ZnIn2Te2Se2 [C2] by LDA → mean electron mass 0.09 m_e
Ti2CSi [Pmn21] by rev-vdW-DF2 → density of states within about 0.2 eV of the Fermi level 0.364 states/eV per atom
K2RbPS4 [I-42m] by SOGGA → energy of formation -0.9 eV/atom
AgSbS [C2/m], at 3 GPa by PBEsol → volume 21 Å³/atom
Lu3CuO6 [P-1] by r2SCAN+D4 (remark: without LO-TO splitting) → top optical phonon 654 cm-1
MgZn3Se3Te [Pmm2] by TPSSh → calculated band gap 2.1 eV
Pt7Mg [Fm-3m] by EAM (force field) (remark: without LO-TO splitting) → top optical phonon 407 cm-1
Ca3Hf3Sb2P4 [P-1] by optB86b-vdW (remark: doubtful: it includes the strain energy of another functional's geometry) → energy of formation -1.1 eV/atom
NaSrCaInBr6 [R3] by PBEsol → volume 34 Å³/atom
Nb2RuNi [P4/mmm] by HSE06 (remark: without LO-TO splitting) → top optical phonon 257 cm-1
GaSb2O4Br [P4/mmm], constrained to the InSb2O4Br lattice by PBEsol → onset of strong absorption (10 per μm) 2.708 eV, reflectance at 589 nm 25.21 %, refractive index at 589 nm 3.014, extinction coefficient at 589 nm 0.091, refractive index at 193 nm 1.384, extinction coefficient at 193 nm 1.722
RbKAuAs [Amm2] by PBEsol (remark: doubtful) → mean electronic relative permittivity 7.291, long-wavelength refractive index (mean over directions) 2.700